| crystal | space group | case | functional | remark | result |
|---|---|---|---|---|---|
| Zr3IrRhAuZn3 | P3 | neutral Zn-site vacancy (VZn), 27-atom supercell | AM05 | - | average DOS within approximately ±0.4 eV of the Fermi level 0.613 states/eV per atom |
| Cu3Ag3O2 | P1 | - | DFT (PBEsol) | - | average DOS within approximately ±0.4 eV of the Fermi level 0.295 states/eV per atom; isotropic shear modulus μ (Hill approximation) 33.08 GPa; VRH Young's modulus 91.62 GPa; largest normal-mode wavenumber at the simulation cell's Brillouin-zone center 473.3 cm⁻¹; mixing energy relative to Ag3O and Cu3O in the P-31m structure 19.56 meV atom⁻¹; Poisson's ratio νH in the Hill approximation 0.385 |
| Ca2IrCuN | P4/mmm | neutral Ca vacancy, 30-atom cell | DFT (PBEsol) | - | average DOS within approximately ±0.4 eV of the Fermi level 0.396 states/eV per atom |
| VNi2Si3 | P-4m2 | - | DFT-LDA | - | average DOS within approximately ±0.4 eV of the Fermi level 0.659 states/eV per atom |
| Cu3AsS4 | I-42m | Ga-for-Cu substitution (GaCu) (site 1 of 2), sublattice concentration 1/12 | vdW-DF2 | - | average DOS within approximately ±0.4 eV of the Fermi level 0.296 states/eV per atom |
| ZrB2 | P-3m1 | Ni-for-Zr substitution (NiZr), sublattice concentration 1/18 | hybrid DFT (HSE06) | - | average DOS within approximately ±0.4 eV of the Fermi level 0.131 states/eV per atom |
| Ti4Co5Ir3 | Pm | - | DFT (r2SCAN) | - | average DOS within approximately ±0.4 eV of the Fermi level 0.864 states/eV per atom |
| BaSrHfNbO6 | F-43m | F-for-O substitution (FO), sublattice concentration 1/24 | hybrid DFT (HSE06) | - | average DOS within approximately ±0.4 eV of the Fermi level 0.245 states/eV per atom |
| La2Pd4InAl | P-3m1 | - | DFT (r2SCAN) | - | average DOS within approximately ±0.4 eV of the Fermi level 0.517 states/eV per atom |
| Ti4ZnN2 | Cmcm | neutral Ti-site vacancy (VTi) (14-fold site), 42-atom supercell | HISS | - | average DOS within approximately ±0.4 eV of the Fermi level 0.342 states/eV per atom |
| ordered Mg0.5Zn0.5Pd | I4/mmm | neutral Zn-site vacancy (VZn), 32-atom supercell | DFT (r2SCAN) | - | average DOS within approximately ±0.4 eV of the Fermi level 0.241 states/eV per atom |
| Ba2VS4 | P21/m | In-for-vanadium substitution (In_{V}), sublattice concentration 1/4 | hybrid DFT (HSE06) | doubtful: the cell isn't fully relaxed | average DOS within approximately ±0.4 eV of the Fermi level 0.002 states/eV per atom; total spin magnetic moment of the cell 2 μ_B; highest spin moment of any atom 0.937 μ_B |